Calculated properties

GaN(10-10) surface without adsorbates, reaction SiH2Cl2(g) → SiH2Cl* + Cl* (dissociative adsorption; SiH2Cl goes to the Ga atom and Cl to the N atom) at two top atoms that face each other across a trough (bare Ga and bare N), lateral cell area of 1.32 nm² / r²SCAN+rVV10 / Si-Ga internuclear distance across the new bond in the optimized product structure: 2.43 Å / Cl-N internuclear distance across the new bond in the optimized product structure: 1.80 Å